Simulation summary

Within r2SCAN, MoMnF$_5$ (#15) is found to have a total magnetic moment per atom of 0.29 μB/atom.
CoCuSn (#107) (at p = 8 GPa) was studied in LDA, where its total magnetic moment per atom equals 0.20 μB/atom.
CoPt$_2$Cu$_3$ (#47) (biaxially strained by +1.5% in the (001) plane, cell otherwise fixed) was studied in WC, where its total magnetic moment per atom equals 0.41 μB/atom.
GdAuAl$_4$Ge$_2$ (#166) was studied in r2SCAN, where its total magnetic moment per atom equals 0.90 μB/atom.
Within r2SCAN, CuAlF$_6$ (#143) (remark: doubtful) is found to have a total magnetic moment per atom of 0.16 μB/atom.
Within r2SCAN+rVV10, NbCrPt$_{14}$ (#2) is found to have a total magnetic moment per atom of 0.15 μB/atom.
Within r2SCAN, Cu$_2$CoGaSe$_4$ (#42) (up-up-down spin configuration) is found to have a total magnetic moment per atom of 0.09 μB/atom.
Within LDA, FePtPdCu (F-43m) is found to have a total magnetic moment per atom of 0.92 μB/atom.
OsRuFe2P4 (Pm) was studied in optB86b-vdW, where its total magnetic moment per atom equals 0.03 μB/atom.
CrPd$_4$Au$_3$ (#139) (spins antiparallel between neighbouring (110) planes) was studied in PBEsol, where its total magnetic moment per atom equals 0.00 μB/atom.
Within SCAN, Hf$_2$Co$_6$B (#225) (under biaxial strain of -0.75% in the (001) plane) is found to have a total magnetic moment per atom of 0.32 μB/atom.
Sr$_3$RuO$_6$ (#12) (uniaxial strain ε = -0.5% along [100]) was studied in WC, where its total magnetic moment per atom equals 0.20 μB/atom.
Co$_5$Ni$_3$ (#119) was studied in HSE06, where its total magnetic moment per atom equals 1.42 μB/atom.
Within HSE06, Mn$_2$IrRh$_2$PtAl$_2$ (#115) (P-4m2 atomic arrangement with 33% mixed pairs) is found to have a total magnetic moment per atom of 1.18 μB/atom.
Within PBEsol, MnPt$_2$Co$_3$ (#12) is found to have a total magnetic moment per atom of 1.39 μB/atom.
Within vdW-DF-C09, Fe$_2$Pt$_3$Ni$_2$ (#8) is found to have a total magnetic moment per atom of 1.14 μB/atom.